Formula & Symmetry & Theory & Result \\
\hline
lead pyrophosphate & No. 2 & DFT-r2SCAN & hole mass m_h at 23° off the b-axis 5.8 m0; hole eff. mass (24° from [1−10]) 13 m0; hole effective mass m_h* at 12° from the (001) normal 27 m0 \\
Ce2Te7O17Cl2 & P2/c & DFT-r2SCAN & hole effective mass along the b axis 1.0 m0; hole eff. mass (a direction) 4.0 m0; out-of-plane hole effective mass (⊥ ab) 23 m0 \\
Ge2O3 & R-3 & r2SCAN+rVV10 & effective mass of holes in the a–b plane 0.84 m0; c-axis hole effective mass 0.56 m0 \\
Ca₃Y₂UN₆ & No. 12 & DFT-r2SCAN & m_h* (6° from c) 3.6 m0; hole effective mass at 6° from the normal to the bc plane 4.5 m0; hole effective mass along the b axis 6.2 m0 \\